PET-OMAD-S (machine-learned potential) gives K2In (P6/mmm) an elastic tensor component C44 of 4.20 GPa, a VRH Poisson's ratio of 0.259, a longitudinal sound speed in the polycrystalline material of 2.546 km s⁻¹, an aggregate shear-wave velocity V_S of 1.451 km s⁻¹ and a Debye temperature (elastic) of 142.5 K.
MACE-MPA-0 (machine-learned potential) predicts that PbSi3 (P-4m2) has an elastic tensor component C44 of 25.63 GPa, a VRH Poisson's ratio of 0.325, a longitudinal sound speed in the polycrystalline material of 4.239 km s⁻¹, an aggregate shear-wave velocity V_S of 2.160 km s⁻¹ and a Debye temperature (elastic) of 246.1 K.
PET-OMat-S (machine-learned potential) gives YIr2Ge2 (P4/nmm) an elastic tensor component C44 of 44.64 GPa, a VRH Poisson's ratio of 0.368, a longitudinal sound speed in the polycrystalline material of 4.412 km s⁻¹, an aggregate shear-wave velocity V_S of 2.018 km s⁻¹ and a Debye temperature (elastic) of 257.9 K.
SevenNet-0 (machine-learned potential) gives BaBiAsO6 (P312) an elastic tensor component C44 of 30.58 GPa, a VRH Poisson's ratio of 0.311, a longitudinal sound speed in the polycrystalline material of 4.551 km s⁻¹, an aggregate shear-wave velocity V_S of 2.383 km s⁻¹ and a Debye temperature (elastic) of 314.1 K.
MACE-MPA-0 (machine-learned potential) gives Sc2NiCu2 (I4/mmm) an elastic tensor component C44 of 43.55 GPa, a VRH Poisson's ratio of 0.319, a longitudinal sound speed in the polycrystalline material of 5.124 km s⁻¹, an aggregate shear-wave velocity V_S of 2.640 km s⁻¹ and a Debye temperature (elastic) of 352.9 K.
SevenNet-l3i5 (machine-learned potential) predicts that Co2PtNi2Al5 (P4mm) has an elastic tensor component C44 of 70.06 GPa, a VRH Poisson's ratio of 0.375, a longitudinal sound speed in the polycrystalline material of 5.532 km s⁻¹, an aggregate shear-wave velocity V_S of 2.476 km s⁻¹ and a Debye temperature (elastic) of 358.6 K.
PET-OMat-S (machine-learned potential) gives Al5N2As3 (R3m) an elastic tensor component C44 of 34.30 GPa, a VRH Poisson's ratio of 0.327, a Vickers hardness predicted by an empirical model of 5.060 GPa, a longitudinal sound speed in the polycrystalline material of 6.008 km s⁻¹, an aggregate shear-wave velocity V_S of 3.045 km s⁻¹ and a Debye temperature (elastic) of 389.1 K.
PET-OMat-S (machine-learned potential) gives NiCo4 (I4/mmm) an elastic tensor component C44 of 140.6 GPa, a VRH Poisson's ratio of 0.261, a longitudinal sound speed in the polycrystalline material of 5.748 km s⁻¹, an aggregate shear-wave velocity V_S of 3.268 km s⁻¹ and a Debye temperature (elastic) of 488.8 K.
SevenNet-0 (machine-learned potential) predicts that Cs2Ba2AsSb (P4mm) (remark: doubtful: it relaxed to a cell whose proportions differ from the given one's by over 8%) has an elastic tensor component C44 of 6.36 GPa, a VRH Poisson's ratio of 0.299, a longitudinal sound speed in the polycrystalline material of 2.431 km s⁻¹, an aggregate shear-wave velocity V_S of 1.301 km s⁻¹ and a Debye temperature (elastic) of 117.6 K.
PET-OMAD-S (machine-learned potential) predicts that CdHg2S2Se (R3m) has an elastic tensor component C44 of 11.41 GPa, a VRH Poisson's ratio of 0.386, a longitudinal sound speed in the polycrystalline material of 3.255 km s⁻¹, an aggregate shear-wave velocity V_S of 1.403 km s⁻¹ and a Debye temperature (elastic) of 158.9 K.
PET-OMat-S (machine-learned potential) predicts that V2PdAu (P4/mmm) has an elastic tensor component C44 of 108.9 GPa, a VRH Poisson's ratio of 0.291, a longitudinal sound speed in the polycrystalline material of 4.990 km s⁻¹, an aggregate shear-wave velocity V_S of 2.707 km s⁻¹ and a Debye temperature (elastic) of 366.4 K.
WC gives LiCu3 (Pm-3m) an elastic tensor component C44 of 76.14 GPa, a VRH Poisson's ratio of 0.327, a longitudinal sound speed in the polycrystalline material of 4.899 km s⁻¹, an aggregate shear-wave velocity V_S of 2.485 km s⁻¹ and a Debye temperature (elastic) of 369.1 K.
PET-OMat-S (machine-learned potential) predicts that ZrPd2In5 (I4/mmm) has an elastic tensor component C44 of 36.54 GPa, a VRH Poisson's ratio of 0.332, a longitudinal sound speed in the polycrystalline material of 3.702 km s⁻¹, an aggregate shear-wave velocity V_S of 1.857 km s⁻¹ and a Debye temperature (elastic) of 226.1 K.
MACE-MPA-0 (machine-learned potential) gives V2CrIr2CuGa2 (P-4m2) an elastic tensor component C44 of 99.68 GPa, a VRH Poisson's ratio of 0.364, a longitudinal sound speed in the polycrystalline material of 4.781 km s⁻¹, an aggregate shear-wave velocity V_S of 2.210 km s⁻¹ and a Debye temperature (elastic) of 311.1 K.
MACE-MPA-0 (machine-learned potential) predicts that MnZn4Cd2 (I4/mmm) (remark: not the ground state) has an elastic tensor component C44 of 35.88 GPa, a VRH Poisson's ratio of 0.310, a longitudinal sound speed in the polycrystalline material of 3.779 km s⁻¹, an aggregate shear-wave velocity V_S of 1.982 km s⁻¹ and a Debye temperature (elastic) of 252.3 K.
r2SCAN predicts that HfV2In (P4/mmm) (remark: not the ground state; doubtful) has an elastic tensor component C44 of 88.35 GPa.
MACE-MPA-0 (machine-learned potential) predicts that ScNb3Co8 (R3m) has an elastic tensor component C44 of 60.13 GPa, a VRH Poisson's ratio of 0.351, a longitudinal sound speed in the polycrystalline material of 5.750 km s⁻¹, an aggregate shear-wave velocity V_S of 2.752 km s⁻¹ and a Debye temperature (elastic) of 391.9 K.
PET-OMat-S (machine-learned potential) predicts that Mg3Y4Ga (P4/mmm) has an elastic tensor component C44 of 42.60 GPa, a VRH Poisson's ratio of 0.273, a longitudinal sound speed in the polycrystalline material of 4.388 km s⁻¹, an aggregate shear-wave velocity V_S of 2.453 km s⁻¹ and a Debye temperature (elastic) of 273.8 K.
BEEF-vdW predicts that PtS2 (P-3m1) (lattice parameters set to NiS2 values) has an elastic tensor component C44 of 49.83 GPa and a VRH Poisson's ratio of 0.297.
PET-OMat-S+D3(BJ) (machine-learned potential) predicts that La2SnI2 (R-3m) has an elastic tensor component C44 of 11.22 GPa and a VRH Poisson's ratio of 0.264.
MACE-MPA-0 (machine-learned potential) predicts that CrIr (P4/mmm) (lattice parameters set to VIr values) has an elastic tensor component C44 of 172.9 GPa, a VRH Poisson's ratio of 0.171, a longitudinal sound speed in the polycrystalline material of 5.193 km s⁻¹, an aggregate shear-wave velocity V_S of 3.272 km s⁻¹ and a Debye temperature (elastic) of 446.8 K.
SevenNet-0 (machine-learned potential) predicts that Ga4B2As5Sb (P3m1) has an elastic tensor component C44 of 11.62 GPa, a VRH Poisson's ratio of 0.364, a Vickers hardness predicted by an empirical model of 3.001 GPa, a longitudinal sound speed in the polycrystalline material of 4.172 km s⁻¹, an aggregate shear-wave velocity V_S of 1.930 km s⁻¹ and a Debye temperature (elastic) of 235.9 K.
MACE-MPA-0 (machine-learned potential) gives SrPdCuAsSb (P4/nmm) an elastic tensor component C44 of 26.36 GPa, a VRH Poisson's ratio of 0.338, a longitudinal sound speed in the polycrystalline material of 3.648 km s⁻¹, an aggregate shear-wave velocity V_S of 1.807 km s⁻¹ and a Debye temperature (elastic) of 216.8 K.
MACE-MPA-0 (machine-learned potential) predicts that Sc3CuGa3Ge2 (P-62m) has an elastic tensor component C44 of 66.21 GPa, a VRH Poisson's ratio of 0.290, a longitudinal sound speed in the polycrystalline material of 5.158 km s⁻¹, an aggregate shear-wave velocity V_S of 2.804 km s⁻¹ and a Debye temperature (elastic) of 360.1 K.